With r²SCAN molecular dynamics, we obtain for the recoil ejection of O from the surface of bare monoclinic HfO2(-111) (kick along the outward normal to the O atom, which has 3 O-Hf bonds to the surface and lies 0.46 Å below the highest atom, 1.31 nm² cell at 0 K, one trajectory after a recoil of 10.77 eV) a potential energy change at 4.81 fs of 1.21 eV, a potential energy change at 10.15 fs of 3.89 eV, a potential energy change at 15.52 fs of 6.16 eV, a potential energy change at 23.76 fs of 7.87 eV, a potential energy change at 33.86 fs of 8.64 eV and a potential energy change at 43.55 fs of 9.08 eV.